1. clean Ru(0001), tricarbonyl(trimethylenemethane)ruthenium adsorbed on a full inhibitor layer of (3-aminopropyl)triethoxysilane (bound by APTES → SiC9H22NO3* + ½ H2; 1.3 per nm²), less one molecule per cell,, supercell area 1.57 nm², p$_{gas}$ = 10 Pa: transition-state theory on r²SCAN+rVV10 (remark: not checked against measurements; with estimated vibrations) log10(θ) at adsorption-desorption equilibrium for the intact molecule, 250 °C, reactions ignored -2.8
2. dehydrated surface of amorphous SiO$_2$ bearing strained, exposed Si centers and 1.4 free OH groups per square nanometer, reaction O-H* + HfCl4 → O-HfCl3* + HCl at a full inhibitor layer of (dimethylamino)trimethylsilane (bound by SiMe3(NMe2) → SiC3H9* + C2H6N*; 0.7 per nm²), in-plane cell area 1.45 nm²: optB88-vdW//r²SCAN+rVV10 (remark: not checked against measurements; one patch of a glass that a learned potential made; the slab has a lower form) ΔE$_{TS}$ (vs. separated reactants) -0.45 eV, ΔE‡ (from the adsorbed state) 0.59 eV, change in transition-state energy due to the inhibitor (inhibited − uninhibited, most favorable site on each) -0.02 eV, ΔE, separated reactants → adsorbed products -0.84 eV, overall energy change of reaction from isolated reactants to isolated products -0.54 eV
3. Mo(110), with half a layer of O in threefold hollows (2×1), reaction RuCp2 → C10H9Ru* + H* (by C-H scission, with the H going to the surface's O; RuCp2 = bis(cyclopentadienyl)ruthenium), 1.12 nm² cell, gas at 10 Pa: transition-state theory on r²SCAN+rVV10 (remark: this method missed its lab check on sticking probabilities; with estimated vibrations) log10(ν / s⁻¹) of the reaction out of the adsorbed state at 250 °C 12.4, common logarithm of the forward reaction rate coefficient (per second, from the adsorbed state) at 250 °C 7.0
4. clean W(110), tetrakis(dimethylamido)hafnium adsorbed on a full inhibitor layer of dichlorodimethylsilane (bound by SiMe2Cl2 → SiC2H6* + 2 Cl*; 2.0 per nm²), less one molecule per cell,, in-plane cell area 1.48 nm²: transition-state theory on optB88-vdW//r²SCAN+rVV10 (remark: not checked against measurements; with estimated vibrations) Arrhenius activation energy of molecular desorption at 250 °C 1.01 eV, log10[k$_{des}$,mol (s⁻¹)] at 150 °C 7.1, log10[k$_{des}$,mol (s⁻¹)] at 250 °C 9.4, log10[k$_{des}$,mol (s⁻¹)] at 350 °C 10.9